Crystal & Space group & Theory & Remark & Total magnetic moment per atom [μB/atom] & expt. \\
\hline
MnFeF5·2H2O & Imma & r2SCAN+U & - & 0.00 & saturation moment per atom = 0.192 μB (powder, spontaneous moment, low temperature, magnetization) \\
Sr2Cu3O5 & Cmmm & r2SCAN meta-GGA & - & 0.00 & - \\
Ni₂ZnGa₂Sb & P-3m1, no. 164 & GGA-PBE & - & 0.00 & - \\
SrLa2Ru & Pnma & r2SCAN meta-GGA & - & 0.00 & - \\
CaCoN & P4/mmm, no. 123 & r2SCAN meta-GGA & - & 0.00 & - \\
CsScHfO4 & P-1 & r2SCAN meta-GGA & - & 0.00 & - \\
Cs₂PbSe₂ & C2/c, no. 15 & GGA-PBE & - & 0.00 & - \\
MgMnSe2 & Pna21 & r2SCAN+rVV10 & - & 0.00 & - \\
Cs₂MnRhH₆ & C2/m, no. 12 & r2SCAN meta-GGA & - & 0.40 & - \\
LiNi2Sn & Fm-3m & r2SCAN meta-GGA & - & 0.00 & - \\
Cu4AsO8 & R3m & r2SCAN meta-GGA & - & 0.00 & - \\
YIr3Ga2 & P6/mmm & r2SCAN meta-GGA & - & 0.00 & - \\
BaMnH₃ & Pm-3m, no. 221 & r2SCAN meta-GGA & the magnetic order is undecided & 0.82 & - \\
Li2S & P-62m & HSE06 hybrid DFT & - & 0.00 & - \\
Cs₂ReI₆ & Fm-3m, no. 225 & r2SCAN meta-GGA & - & 0.00 & - \\
NaSiO(OH)₃ & R3, no. 146 & r2SCAN+rVV10 & - & 0.00 & - \\
picotpaulite (TlFe₂S₃) & - & r2SCAN meta-GGA & - & 0.00 & - \\
Sr2La2Lu4O11 & P1 & r2SCAN+rVV10 & - & 0.00 & - \\
Cs₂CrO₂ & Cmcm, no. 63 & r2SCAN meta-GGA & - & 0.00 & - \\
Li₃Pd & Fm-3m, no. 225 & r2SCAN meta-GGA & - & 0.00 & - \\
Li₂FeO₃ & C2, no. 5 & r2SCAN meta-GGA & - & 0.00 & - \\
ScBe₂CN & P3m1, no. 156 & r2SCAN+rVV10 & - & 0.00 & - \\
Sr₂Mn₅As₄F₂ & P-4m2, no. 115 & r2SCAN meta-GGA & the magnetic order is undecided & 0.38 & - \\
SrRuSiO₅ & C2/c, no. 15 & r2SCAN meta-GGA & - & 0.00 & - \\
CaCu₃Co₄O₁₂ & Im-3, no. 204 & r2SCAN meta-GGA & - & 0.05 & - \\
RbSrCl₃ & R-3, no. 148 & r2SCAN+rVV10 & - & 0.00 & - \\
BaTl₄SnPo₄ & R-3m, no. 166 & r2SCAN+rVV10 & - & 0.00 & - \\
TlBiSe₂ & R-3m, no. 166 & r2SCAN+rVV10 & - & 0.00 & - \\
KAg₃TiTe₄ & P-43m, no. 215 & r2SCAN meta-GGA & - & 0.00 & - \\
YbBrF & P4/nmm, no. 129 & GGA-PBE & - & 0.00 & - \\
Li7Rh & I41/amd & r2SCAN meta-GGA & - & 0.00 & - \\
rhombohedral CsGeBr₃ & R3m, no. 160 & HSE06+D3 & - & 0.00 & - \\